Simulation summary

r²SCAN+U run on 6H-perovskite Ba₃FeRu₂O₉ finished: √⟨u²⟩ per Cartesian component for Ba at 298 K = 0.080 Å, √⟨u²⟩ per Cartesian component for Fe at 298 K = 0.068 Å, √⟨u²⟩ per Cartesian component for Ru at 298 K = 0.057 Å, √⟨u²⟩ per Cartesian component for O at 298 K = 0.083 Å
r2SCAN run on Tb3Si2S8I in C2/c, at 600 K finished: upper cut-off frequency enclosing 50% of the integrated spectral thermal conductivity κ(ω) for 100 nm grains = 36 cm^-1, upper cut-off frequency enclosing 90% of the integrated spectral thermal conductivity κ(ω) for 100 nm grains = 222 cm^-1
r2SCAN run on Ca5Al2Si2N8 in Pbcn finished: largest ω_LO among the polar modes = 992 cm^-1
HSE06+SOC run on Cs₃IO₅ in Cmcm, No. 63, hole carriers (remark: The holes are so heavy that they may hop rather than move in bands, which the calculation assumes) finished: thermoelectric power at 600 K and a carrier density of 1e+18 cm⁻³ = 820 μV/K, thermoelectric power at 600 K and a carrier density of 1e+19 cm⁻³ = 622 μV/K, thermoelectric power at 600 K and a carrier density of 1e+20 cm⁻³ = 423 μV/K, thermoelectric power at 600 K and a carrier density of 1e+21 cm⁻³ = 220 μV/K
r²SCAN+SOC run on Li₂Sn(OH)₆·2H₂O in P2₁/c, No. 14, hole carriers (remark: The holes are so heavy that they may hop rather than move in bands, which the calculation assumes) finished: thermoelectric power at 600 K and a carrier density of 1e+18 cm⁻³ = 852 μV/K, thermoelectric power at 600 K and a carrier density of 1e+19 cm⁻³ = 654 μV/K, thermoelectric power at 600 K and a carrier density of 1e+20 cm⁻³ = 455 μV/K, thermoelectric power at 600 K and a carrier density of 1e+21 cm⁻³ = 258 μV/K
r2SCAN run on ZnSbF₅ in P2₁/c, No. 14 (remark: without LO-TO splitting) finished: highest optical phonon frequency at Γ = 567 cm^-1
r2SCAN run on NiAlCr₄S₈ in F4̄3m, No. 216 finished: maximum phonon frequency = 449 cm^-1, highest LO phonon frequency at Γ = 441 cm^-1, phonon band centre = 262 cm^-1, Debye temperature from the first moment of the phonon density of states = 503 K, widest phononic band gap = 8 cm^-1, vibrational zero-point energy = 48.7 meV atom⁻¹
r2SCAN run on Ba₂(BO₃)Br in P3̄m1, No. 164 finished: largest ω_LO among the polar modes = 1278 cm^-1